{"formula": "Ni6GeSi2", "sg": "P-62m", "xc": "HISS", "remark": "doubtful: it relaxed to a cell whose proportions differ from the given one's by over 8%", "calculated band gap [eV]": 0.0}